Simulation summary

Formula, Method, Remark, Result
tin diffusion along the Σ5 (210)[001] symmetric tilt grain boundary in fcc rhodium, r2SCAN meta-GGA, this method missed its lab check, "sum of migration energy along [001] and any defect formation energy 2.01 eV; sum of migration energy along [1-20] and any defect formation energy 2.49 eV; activation energy in the easiest direction minus the bulk value -1.41 eV; effective boundary activation energy with segregation, Q_gb + E_seg, minus the bulk activation energy (lowest-Q direction) -2.00 eV"
Ta diffusion in bulk Mo, RPBE, the same calculation in r2SCAN missed its lab check, sum of migration energy and any defect formation energy 4.02 eV
Ta diffusion along the Σ7 (21-30)[0001] symmetric tilt grain boundary in hcp Ru, RPBE, the same calculation in r2SCAN missed its lab check, sum of migration energy along [4-510] and any defect formation energy 3.79 eV
Si diffusion along the W Σ13(431)[-111] symmetric tilt GB (bcc), RPBE, the same calculation in r2SCAN missed its lab check, "sum of migration energy along [-111] and any defect formation energy 1.45 eV; sum of migration energy along [2-57] and any defect formation energy 3.60 eV; activation energy in the easiest direction minus the bulk value -3.24 eV; effective boundary activation energy with segregation, Q_gb + E_seg, minus the bulk activation energy (lowest-Q direction) -4.32 eV"
O diffusion along the Σ11 (113)[1-10] symmetric tilt grain boundary in fcc Al, RPBE, the same calculation in r2SCAN missed its lab check, "sum of migration energy along [1-10] and any defect formation energy 0.64 eV; sum of migration energy along [33-2] and any defect formation energy 0.86 eV; activation energy in the easiest direction minus the bulk value -0.37 eV; effective boundary activation energy with segregation, Q_gb + E_seg, minus the bulk activation energy (lowest-Q direction) -0.46 eV"
Mn diffusion along the Σ17 (410)[001] symmetric tilt grain boundary in fcc Cu, RPBE, the same calculation in r2SCAN missed its lab check, sum of migration energy along [1-40] and any defect formation energy 1.58 eV